Relaxed structures from a DFT study of interstitial N at the threading screw (c-type) dislocation in AlN (P63mc)

They can include metastable forms and reference structures, such as a clean host or a free molecule. Learned potentials proposed many of the starting structures, and made any amorphous part.

The defect in the dipole's cell (Al336N337, charge -1), relaxed in r2SCAN:
673
Lattice="17.0646 -18.8737 2.4891 20.2065 18.8737 -2.4891 0 0 9.9566" pbc="T T T"
N 26.646 11.689 -1.419
N 17.376 11.678 -1.292
N 20.464 11.69 -1.183
N 23.557 11.695 -1.228
N 15.831 14.35 -1.231
Al 14.23 9.898 -1.002
N 18.915 14.4 -1.049
N 22.013 14.402 -1.02
Al 26.668 9.885 -0.886
Al 15.801 7.227 -0.817
Al 25.111 7.195 -0.779
Al 15.789 12.551 -0.771
Al 17.352 9.885 -0.745
Al 23.562 9.887 -0.694
Al 25.121 12.579 -0.669
N 20.456 17.102 -0.746
Al 17.348 4.505 -0.565
Al 23.569 4.486 -0.572
Al 18.902 7.188 -0.65
Al 22.01 7.185 -0.638
Al 20.457 9.883 -0.644
Al 18.902 12.579 -0.586
Al 22.011 12.581 -0.554
Al 20.455 4.493 -0.491
Al 17.34 15.255 -0.424
Al 20.455 15.27 -0.343
N 34.367 1.808 -0.217
N 4.91 4.509 -0.095
Al 1.8 0.884 0.121
Al 4.897 0.886 0.109
N 7.978 4.621 0.106
Al 14.113 -0.918 0.192
Al 26.524 -0.949 0.193
Al 35.96 0.879 0.18
N 31.227 1.834 0.212
N 9.333 2.082 0.182
N 32.855 4.523 0.213
Al 7.941 0.933 0.261
Al 32.85 0.83 0.358
N 9.598 7.216 0.408
Al 15.767 -3.578 0.485
Al 25.076 -3.6 0.495
Al 6.453 3.602 0.493
N 11.068 -4.498 0.6
N 11.157 4.511 0.594
N 29.732 4.538 0.62
N 11.16 9.913 0.554
N 29.783 -4.529 0.688
Al 29.658 -1.343 0.722
Al 11.063 1.51 0.677
Al 12.666 -3.524 0.821
Al 7.98 6.359 0.814
N 12.709 7.214 0.768
N 28.187 7.207 0.844
Al 26.608 -6.323 0.887
Al 28.094 -3.752 0.897
N 28.109 1.937 0.903
Al 31.342 3.627 0.923
Al 9.447 3.78 0.891
N 14.26 9.915 0.9
N 12.872 1.968 1.038
N 26.634 9.884 1.014
N 7.982 -4.481 1.061
N 26.601 4.536 1.061
N 14.28 4.56 1.097
N 15.817 7.217 1.084
N 25.077 7.201 1.12
N 15.815 12.614 1.119
Al 11.134 -6.282 1.176
N 31.379 -1.885 1.205
N 9.567 -1.732 1.23
Al 29.722 1.243 1.215
Al 11.118 6.315 1.173
Al 29.781 6.305 1.246
N 17.365 9.901 1.153
N 23.543 9.899 1.207
N 25.094 12.599 1.234
Al 9.573 -8.985 1.308
Al 29.736 -6.279 1.308
N 17.345 4.476 1.335
N 23.539 4.475 1.33
N 18.903 7.182 1.25
N 21.995 7.183 1.263
Al 12.673 9.014 1.329
N 20.455 9.893 1.256
N 18.914 12.606 1.313
N 22.003 12.602 1.346
N 4.906 -4.473 1.36
N 20.443 4.471 1.411
Al 28.222 8.987 1.448
Al 9.568 -3.614 1.515
N 6.433 -1.772 1.542
N 25.089 1.771 1.486
Al 28.194 3.676 1.462
Al 14.22 11.715 1.506
N 17.37 15.316 1.466
Al 8.019 -6.297 1.55
N 15.767 1.751 1.571
N 18.878 1.768 1.649
N 21.988 1.767 1.636
Al 12.704 3.689 1.56
Al 26.656 6.316 1.6
Al 14.236 6.352 1.58
Al 15.785 9.016 1.637
N 20.459 15.303 1.555
Al 31.296 -3.629 1.707
N 3.355 -1.769 1.695
N 34.392 -1.773 1.733
Al 25.105 8.985 1.704
Al 26.655 11.653 1.664
Al 17.335 6.299 1.811
Al 23.557 6.286 1.827
Al 18.896 8.987 1.807
Al 22.005 8.983 1.83
Al 17.341 11.693 1.781
Al 15.758 14.414 1.812
Al 6.472 -3.607 1.927
N 20.404 -0.926 1.95
Al 15.773 3.61 1.909
Al 25.112 3.598 1.885
Al 20.448 6.288 1.897
Al 20.451 11.682 1.893
Al 23.558 11.682 1.85
N 17.292 -0.929 1.976
N 23.486 -0.939 1.952
N 26.465 -0.939 2.033
N 1.791 0.924 2.022
N 4.898 0.932 2.015
Al 22.001 3.594 2.05
Al 18.893 14.38 2.037
Al 3.361 -3.601 2.099
N 14.088 -0.973 2.112
N 7.945 0.947 2.127
Al 26.63 0.887 2.099
N 35.941 0.925 2.077
Al 18.886 3.6 2.057
Al 22.008 14.376 2.058
N 18.864 -3.614 2.243
Al 7.882 -0.88 2.236
Al 10.668 -0.705 2.211
N 29.243 -0.305 2.242
Al 14.137 0.95 2.182
N 32.8 0.887 2.247
N 21.978 -3.62 2.252
Al 17.317 0.911 2.321
Al 20.436 0.907 2.336
Al 23.551 0.9 2.289
Al 20.453 17.072 2.322
N 15.743 -14.381 2.449
N 18.863 -14.378 2.351
N 20.424 -6.301 2.428
N 15.749 -3.617 2.38
N 25.094 -3.626 2.397
Al 32.732 -1.013 2.41
Al 1.8 -0.911 2.411
Al 4.895 -0.909 2.356
Al 35.948 -0.918 2.434
N 10.974 1.011 2.441
N 6.469 3.624 2.399
N 17.311 -11.692 2.523
N 20.421 -11.681 2.492
N 18.869 -8.994 2.519
N 17.315 -6.302 2.485
N 23.541 -6.308 2.521
N 23.52 -11.642 2.611
N 15.765 -9.003 2.632
N 21.977 -8.981 2.551
Al 18.86 -1.782 2.644
Al 21.957 -1.785 2.645
N 14.203 -11.675 2.696
N 25.102 -8.985 2.735
N 14.208 -6.336 2.686
N 12.637 -3.677 2.727
N 28.231 -3.643 2.712
Al 15.737 -1.766 2.718
Al 3.345 1.781 2.698
N 8.023 6.331 2.714
N 26.658 -6.295 2.783
Al 25.014 -1.784 2.753
Al 6.431 1.789 2.789
N 31.287 3.606 2.802
N 9.551 3.703 2.751
Al 17.315 -15.299 2.903
Al 20.418 -15.294 2.874
N 12.647 -8.986 2.882
Al 20.426 -4.481 2.896
Al 34.377 1.736 2.858
Al 18.873 -12.599 3.045
N 11.091 -11.666 2.987
Al 17.325 -4.48 2.956
Al 23.535 -4.486 2.976
Al 28.044 -1.727 2.96
N 29.672 0.963 3.044
Al 4.902 4.487 2.981
Al 14.213 -15.309 3.073
Al 15.771 -12.602 3.146
Al 21.969 -12.583 3.089
Al 17.33 -9.902 3.147
Al 20.425 -9.887 3.11
Al 18.879 -7.186 3.065
Al 21.976 -7.176 3.09
N 11.086 -6.298 3.077
Al 9.491 1.859 3.057
N 11.159 6.284 3.074
N 29.743 6.288 3.145
Al 23.518 -9.861 3.224
N 9.538 -8.983 3.207
Al 15.789 -7.206 3.19
N 29.79 -6.224 3.213
Al 14.242 -4.536 3.171
Al 7.974 4.53 3.236
N 12.712 8.978 3.23
Al 14.23 -9.892 3.326
Al 25.084 -7.176 3.271
Al 26.657 -4.458 3.265
Al 12.724 -1.955 3.314
Al 31.352 1.783 3.279
Al 32.872 4.485 3.284
N 28.196 8.984 3.348
Al 12.678 -12.579 3.386
N 9.426 -3.72 3.385
N 28.164 3.604 3.362
N 14.271 11.681 3.403
Al 26.638 -9.859 3.479
Al 12.681 -7.199 3.474
N 7.959 -6.325 3.451
N 12.671 3.531 3.458
N 14.25 6.277 3.474
N 26.634 6.291 3.499
Al 9.566 7.202 3.478
N 15.811 8.98 3.535
Al 11.126 -9.888 3.615
Al 28.196 -7.15 3.594
N 31.341 -3.426 3.633
N 25.092 8.981 3.604
Al 11.128 9.901 3.631
N 26.641 11.669 3.564
Al 11.103 -4.511 3.666
Al 11.075 4.506 3.691
Al 29.775 4.487 3.711
N 17.35 6.27 3.711
N 23.544 6.269 3.728
N 18.916 8.967 3.706
N 22.006 8.977 3.731
N 17.391 11.66 3.675
N 15.891 14.329 3.695
Al 9.569 -7.206 3.833
Al 29.724 -4.388 3.807
N 6.432 -3.573 3.837
N 10.963 -1.366 3.803
N 15.786 3.566 3.8
N 25.084 3.562 3.787
N 20.451 6.269 3.797
N 20.469 11.684 3.794
N 23.559 11.693 3.751
N 21.989 3.57 3.949
Al 12.664 7.2 3.857
Al 28.222 7.188 3.921
N 18.935 14.389 3.936
N 3.345 -3.571 3.998
N 26.61 0.847 3.97
N 18.888 3.573 3.955
Al 14.226 9.893 3.977
N 22.026 14.399 3.958
N 7.904 -0.864 4.082
N 14.128 0.868 4.097
Al 28.144 1.834 4.061
Al 26.659 4.507 4.149
Al 26.666 9.87 4.097
Al 7.971 -4.593 4.177
Al 9.288 -2.052 4.21
N 17.309 0.878 4.214
N 20.428 0.88 4.235
N 23.533 0.873 4.189
Al 14.201 4.495 4.151
Al 15.779 7.195 4.16
Al 25.109 7.189 4.201
Al 17.351 9.869 4.229
Al 15.816 12.539 4.18
N 20.515 17.104 4.223
N 1.801 -0.875 4.307
N 4.884 -0.874 4.255
N 35.973 -0.864 4.321
N 32.833 -0.844 4.329
Al 12.47 1.775 4.258
Al 18.894 7.18 4.326
Al 22.006 7.182 4.34
Al 20.455 9.878 4.333
Al 23.562 9.885 4.284
Al 25.123 12.579 4.31
Al 4.905 -4.503 4.438
Al 17.319 4.494 4.411
Al 23.562 4.484 4.409
Al 18.908 12.57 4.392
Al 22.015 12.579 4.424
N 18.879 -1.814 4.543
N 21.972 -1.815 4.546
Al 20.445 4.49 4.487
Al 17.366 15.266 4.533
N 15.8 -1.824 4.613
N 3.366 1.809 4.599
Al 15.713 1.806 4.591
Al 25.131 1.781 4.574
Al 20.473 15.271 4.627
N 28.025 -2.046 4.727
Al 6.435 -1.806 4.679
N 25.045 -1.825 4.652
N 6.51 1.811 4.69
Al 18.87 1.806 4.717
Al 21.999 1.801 4.709
N 17.306 -15.269 4.803
N 20.421 -15.263 4.775
N 20.432 -4.504 4.796
Al 3.351 -1.806 4.778
Al 34.399 -1.79 4.765
N 34.36 1.808 4.766
N 18.871 -12.584 4.945
N 17.326 -4.511 4.856
N 23.549 -4.516 4.875
Al 31.248 -1.643 4.895
N 9.691 1.861 4.914
N 4.93 4.498 4.883
N 14.185 -15.287 4.97
N 15.754 -12.589 5.046
N 21.982 -12.571 4.99
N 17.323 -9.904 5.047
N 20.431 -9.888 5.011
N 18.878 -7.2 4.965
N 21.989 -7.193 4.991
Al 17.344 -0.881 5.048
Al 20.431 -0.884 5.03
N 23.54 -9.877 5.123
N 15.784 -7.234 5.089
N 14.265 -4.616 5.066
N 12.913 -2.073 5.147
Al 26.677 -1.002 5.131
Al 23.519 -0.879 5.054
Al 1.802 0.885 5.098
Al 4.927 0.883 5.097
N 31.294 2.026 5.127
N 8.052 4.518 5.127
Al 17.297 -17.1 5.218
N 14.206 -9.892 5.226
N 25.106 -7.212 5.168
N 26.676 -4.558 5.158
Al 14.306 -0.923 5.22
Al 8.122 0.927 5.191
Al 35.946 0.881 5.163
N 32.86 4.565 5.182
N 12.646 -12.575 5.281
Al 18.887 -3.58 5.322
Al 21.99 -3.583 5.326
Al 18.865 -14.4 5.428
N 26.671 -9.884 5.378
N 12.65 -7.208 5.376
Al 15.792 -3.595 5.446
Al 32.787 0.91 5.356
N 9.607 7.195 5.376
Al 15.757 -14.41 5.525
N 11.094 -9.891 5.514
N 28.244 -7.198 5.49
Al 20.433 -6.279 5.507
Al 25.097 -3.595 5.467
N 30.021 -0.472 5.514
Al 6.473 3.583 5.487
N 11.155 9.879 5.53
Al 17.324 -11.705 5.601
Al 20.421 -11.69 5.57
Al 18.879 -8.99 5.596
Al 21.974 -8.977 5.631
Al 17.338 -6.29 5.559
Al 23.537 -6.283 5.603
N 11.091 -4.503 5.564
N 11.177 4.505 5.584
N 29.721 4.552 5.612
Al 23.511 -11.667 5.698
Al 15.791 -9.011 5.712
N 9.541 -7.201 5.733
N 29.833 -4.461 5.714
Al 11.187 -1.492 5.651
Al 14.226 -11.693 5.773
Al 25.08 -8.984 5.813
Al 14.268 -6.349 5.78
Al 28.167 -3.505 5.841
Al 9.577 3.535 5.81
Al 8.016 6.299 5.785
N 12.705 7.193 5.754
N 28.181 7.219 5.82
Al 26.638 -6.3 5.855
Al 12.8 -3.77 5.855
N 28.074 1.926 5.914
Al 31.355 3.694 5.928
N 14.263 9.881 5.877
Al 12.678 -8.999 5.96
N 9.38 -1.958 6.022
Al 29.77 1.215 5.959
N 14.268 4.489 6.034
N 26.605 4.537 6.043
N 26.643 9.906 5.995
Al 11.123 -11.689 6.068
Al 11.131 -6.303 6.141
N 7.971 -4.55 6.081
N 15.812 7.188 6.056
N 25.081 7.206 6.1
N 17.378 9.862 6.128
N 15.863 12.513 6.082
N 12.685 1.743 6.197
Al 11.114 6.29 6.163
Al 29.772 6.321 6.224
N 18.909 7.171 6.228
N 22.001 7.179 6.242
N 20.462 9.885 6.234
N 23.549 9.902 6.184
N 25.107 12.609 6.209
Al 9.575 -8.997 6.285
Al 29.739 -6.258 6.271
N 4.91 -4.471 6.338
N 17.347 4.476 6.314
N 23.548 4.466 6.31
Al 12.673 8.992 6.308
N 18.926 12.586 6.294
N 22.014 12.6 6.324
N 20.449 4.468 6.388
Al 28.225 8.999 6.428
N 17.383 15.284 6.445
Al 9.548 -3.678 6.54
N 25.114 1.734 6.48
N 15.816 1.777 6.496
Al 12.681 3.625 6.49
Al 28.197 3.663 6.456
Al 14.23 6.304 6.534
Al 14.233 11.674 6.473
N 20.478 15.299 6.528
Al 8.014 -6.342 6.553
N 6.487 -1.744 6.575
N 18.896 1.77 6.619
N 22.003 1.762 6.613
Al 26.658 6.318 6.579
Al 15.788 8.989 6.609
Al 26.679 11.686 6.642
Al 31.405 -3.708 6.743
N 31.742 -1.919 6.749
N 3.386 -1.766 6.679
N 34.58 -1.769 6.657
Al 25.114 8.994 6.682
Al 17.338 6.294 6.789
Al 23.564 6.282 6.804
Al 18.907 8.971 6.787
Al 22.013 8.981 6.808
Al 17.37 11.639 6.763
Al 23.572 11.686 6.827
Al 15.855 14.247 6.828
Al 6.481 -3.604 6.906
N 20.437 -0.927 6.931
Al 15.78 3.613 6.886
Al 25.126 3.582 6.859
Al 20.454 6.283 6.875
Al 20.466 11.675 6.872
N 17.34 -0.929 6.954
N 23.549 -0.937 6.951
N 1.815 0.928 7
N 4.941 0.934 6.993
Al 18.893 3.599 7.031
Al 22.008 3.59 7.027
Al 18.919 14.364 7.005
Al 22.026 14.374 7.034
N 17.297 -17.067 7.121
Al 3.373 -3.599 7.08
N 26.753 -1.033 7.05
N 14.301 -0.936 7.084
Al 26.693 0.86 7.066
N 35.965 0.932 7.07
N 8.149 0.98 7.112
N 18.88 -3.615 7.223
N 21.99 -3.622 7.226
Al 8.118 -0.943 7.179
Al 11.57 0.73 7.178
Al 14.362 0.891 7.195
N 32.831 0.952 7.241
N 18.869 -14.381 7.329
Al 4.941 -0.906 7.338
Al 30.382 -0.681 7.255
Al 17.355 0.912 7.295
Al 20.452 0.907 7.314
Al 23.567 0.901 7.28
Al 20.494 17.059 7.314
N 15.746 -14.377 7.425
N 20.431 -6.304 7.407
N 15.772 -3.62 7.352
N 25.106 -3.643 7.364
N 11.278 -0.987 7.409
Al 1.841 -0.908 7.391
Al 33.126 -0.905 7.411
Al 36.054 -0.912 7.423
N 6.49 3.621 7.383
N 17.315 -11.692 7.502
N 20.429 -11.688 7.471
N 18.873 -8.997 7.497
N 21.984 -8.992 7.531
N 17.323 -6.306 7.461
N 23.545 -6.311 7.503
N 23.542 -11.678 7.594
N 15.769 -8.999 7.612
Al 18.891 -1.783 7.627
Al 21.992 -1.788 7.622
N 14.209 -11.662 7.672
N 25.102 -9.004 7.711
N 14.224 -6.324 7.68
N 26.661 -6.34 7.747
N 12.695 -3.692 7.714
Al 15.812 -1.784 7.739
Al 25.119 -1.792 7.678
Al 3.372 1.784 7.672
Al 6.502 1.772 7.724
N 9.605 3.686 7.716
N 8.035 6.34 7.677
N 28.233 -3.662 7.773
N 29.752 1.107 7.832
Al 34.409 1.787 7.838
N 31.323 3.684 7.828
Al 17.316 -15.298 7.879
Al 20.428 -15.296 7.851
N 12.648 -8.979 7.86
Al 17.339 -4.486 7.931
Al 20.436 -4.482 7.873
Al 14.206 -15.293 8.037
Al 18.876 -12.601 8.023
N 11.088 -11.655 7.968
Al 18.884 -7.189 8.043
N 11.091 -6.274 8.043
Al 23.539 -4.484 7.954
Al 12.757 -1.846 8.015
Al 4.914 4.481 7.962
Al 15.772 -12.598 8.123
Al 21.977 -12.594 8.07
Al 17.333 -9.901 8.126
Al 20.428 -9.893 8.088
Al 21.98 -7.184 8.068
N 11.161 6.305 8.065
N 29.741 6.318 8.122
Al 23.525 -9.885 8.201
N 9.539 -8.965 8.186
Al 15.798 -7.203 8.176
Al 25.08 -7.197 8.243
N 29.778 -6.321 8.169
Al 14.271 -4.52 8.198
Al 26.63 -4.522 8.192
Al 8.001 4.543 8.165
N 12.712 8.99 8.208
Al 14.233 -9.883 8.305
Al 28.224 -1.919 8.309
Al 31.312 1.874 8.255
Al 9.517 1.964 8.304
N 28.17 3.627 8.345
Al 32.907 4.524 8.274
N 28.195 8.996 8.327
Al 12.685 -12.555 8.364
Al 12.684 -7.189 8.447
N 7.999 -6.267 8.448
N 9.58 -3.518 8.438
N 12.82 3.729 8.36
N 14.289 6.333 8.435
N 14.266 11.68 8.377
Al 26.634 -9.885 8.455
N 26.635 6.299 8.478
Al 9.566 7.207 8.462
N 15.82 8.999 8.511
Al 11.126 -9.877 8.595
Al 28.184 -7.197 8.573
N 31.442 -3.832 8.597
N 25.094 8.989 8.581
Al 11.122 9.899 8.611
Al 11.176 -4.493 8.663
Al 11.144 4.52 8.65
Al 29.774 4.525 8.679
N 17.361 6.28 8.692
N 23.547 6.271 8.705
N 18.916 8.976 8.688
N 22.006 8.98 8.709
Al 9.586 -7.186 8.824
Al 29.756 -4.545 8.77
N 6.464 -3.558 8.797
N 11.279 1.379 8.78
N 15.816 3.579 8.797
N 25.092 3.562 8.758
N 20.456 6.271 8.776
Al 12.679 7.215 8.824
N 29.95 -1.34 8.851
N 18.904 3.573 8.931
N 21.998 3.569 8.926
Al 28.22 7.2 8.901
N 3.366 -3.571 8.979
N 26.655 0.833 8.961
N 14.338 0.872 9.043
Al 28.273 1.828 8.961
Al 8.053 -4.484 9.135
N 8.127 -0.862 9.094
Al 26.664 4.511 9.12
Al 14.28 4.6 9.149
Al 9.795 -1.761 9.25
N 4.944 -0.873 9.231
N 17.361 0.878 9.194
N 20.447 0.878 9.213
N 23.55 0.872 9.175
Al 12.958 2.061 9.182
Al 31.583 -2.075 9.263
N 1.832 -0.879 9.29
N 33.013 -0.864 9.264
N 36.02 -0.883 9.324
Al 4.937 -4.492 9.414
N 18.854 -1.812 9.526
N 21.959 -1.822 9.517
Al 25.154 1.793 9.542
N 25.036 -1.856 9.565
Al 6.545 -1.799 9.594
N 15.721 -1.808 9.64
N 3.35 1.812 9.572
N 6.439 1.828 9.62
Al 15.815 1.812 9.631
Al 18.902 1.808 9.704
Al 22.012 1.801 9.692
N 17.317 -15.26 9.78
N 20.433 -15.261 9.751
N 17.301 -4.501 9.834
N 20.42 -4.503 9.774
Al 3.393 -1.806 9.751
Al 34.477 -1.833 9.799
N 14.202 -15.253 9.94
N 18.874 -12.579 9.923
N 18.869 -7.195 9.944
N 23.534 -4.516 9.856
N 12.541 -1.854 9.872
N 15.759 -12.575 10.024
N 21.986 -12.575 9.97
N 17.318 -9.891 10.026
N 20.428 -9.887 9.989
N 21.981 -7.194 9.967
Al 17.307 -0.879 10.037
Al 20.419 -0.887 10.007
Al 23.51 -0.895 10.009
N 23.536 -9.88 10.099
N 15.761 -7.2 10.073
N 25.09 -7.224 10.143
N 26.61 -4.606 10.086
N 14.186 -4.514 10.088
Al 17.321 -17.088 10.195
N 14.205 -9.876 10.204
N 27.981 -2.042 10.172
N 12.657 -12.547 10.263
N 12.637 -7.193 10.345
Al 18.872 -3.579 10.3
Al 21.976 -3.584 10.308
Al 18.876 -14.395 10.406
N 26.665 -9.885 10.357
Al 15.773 -14.394 10.502
Al 20.424 -11.689 10.548
N 11.093 -9.876 10.493
N 28.224 -7.205 10.477
Al 17.328 -6.279 10.542
Al 20.426 -6.278 10.485
Al 17.327 -11.695 10.579
Al 18.877 -8.985 10.575
Al 21.972 -8.977 10.608
Al 23.527 -6.286 10.578
Al 23.516 -11.668 10.668
Al 15.784 -8.988 10.691
N 9.543 -7.187 10.72
Al 14.235 -11.675 10.754
Al 25.073 -8.99 10.791
Al 14.228 -6.292 10.751
Al 12.678 -8.982 10.938
Al 11.126 -11.673 11.045
N 17.301 -17.064 12.095
